Computed values

| compound | system | method | remark | bond length O-Zr [Å] | bond length O-Hf (to the adsorbate) [Å] | hydrogen-bond length from H to its acceptor (accepted from O) [Å] |
|---|---|---|---|---|---|---|
| monoclinic ZrO2(-111) hydroxylated to 4.5 bridged OH groups/nm² | surface O atom (bonded to Zr, and to Hf of the adsorbate; accepting an H bond from O; 0.3 Å above the adsorbate-free surface's top heavy atom) beside the adsorbed product of the step O-Hf(C5H5)(NMe2)2* + H2O → O-Hf(C5H5)(NMe2)(OH)* + HNMe2 (earlier: HfCp(NMe2)3 binds at O-H and loses NMe2 as HNMe2), surface concentration Γ = 0.75 nm⁻² | r2SCAN+rVV10 | the product may have lower forms | 2.05 | 1.94 | 2.01 |